Simulation summary

RPBE ΔSCF on r2SCAN+rVV10 geometries run on clean C54 TiSi2(001) surface, surface Ti atom (bonded to H and 8 Si, and to Si of the adsorbate; 0.1 Å above the adsorbate-free surface's top heavy atom) beside intact adsorbed SiH3(NiPr2), coverage 0.64 per nm² (remark: its lab check passed, but had no case like this; the thin slab distorts; the surface is metastable, as it has a lower form; a bond of the surface opens) finished: Ti 2p3/2 chemical shift referenced to the substrate's own Ti 2p3/2 line = 0.46 eV
r2SCAN ΔSCF on r2SCAN+rVV10 geometries run on bare TiN(100), surface Ti atom (bonded to 5 N, and to C of the adsorbate; 0.1 Å below the adsorbate-free surface's top heavy atom) beside intact adsorbed MgCp2, coverage 0.86 per nm² (remark: its lab check passed, but had no case like this; partly dissociated, with a bond stretched by over 18%) finished: Ti 2p3/2 chemical shift referenced to the substrate's own Ti 2p3/2 line = 0.13 eV, initial-state Ti 2p3/2 chemical shift referenced to the substrate signal = 0.21 eV, core-hole screening contribution to the Ti 2p3/2 BE shift relative to the substrate signal = -0.08 eV
r2SCAN ΔSCF on r2SCAN+rVV10 geometries run on TiO2(001) (anatase, hydroxylated, terminal OH at 4.7 nm⁻²), surface Ti atom (bonded to 4 O, and to O of the adsorbate; 1.5 Å below the adsorbate-free surface's top heavy atom) beside reacted acetone (turned into C3H7O2 (with OH from the slab, on Ti)), coverage 0.78 per nm² (remark: the real surface's full reconstruction is left out; other products may be lower; less sure for a transition metal in a compound) finished: Ti 2p3/2 chemical shift referenced to the substrate's own Ti 2p3/2 line = -0.37 eV, initial-state Ti 2p3/2 chemical shift referenced to the substrate signal = -0.59 eV, core-hole screening contribution to the Ti 2p3/2 BE shift relative to the substrate signal = 0.22 eV
r2SCAN ΔSCF on r2SCAN+rVV10 geometries run on bare (0001) surface of α-Al2O3, Ti atom (bonded to 4 I, and to 3 O of the surface) of intact adsorbed TiI4, coverage 0.73 per nm² (remark: not checked against measurements; partly dissociated, with a bond stretched by over 18%; at best metastable, as a reacted form is lower; less sure, as electrons probably drifted into a level that the hole pulls down; less sure for a transition metal in a compound) finished: core-level Ti 2p3/2 binding-energy shift (relative to Ti bonded to 4 I in gaseous titanium tetraiodide) = -0.70 eV, final-state (screening) part of the Ti 2p3/2 shift (relative to Ti bonded to 4 I in gaseous titanium tetraiodide) = -1.29 eV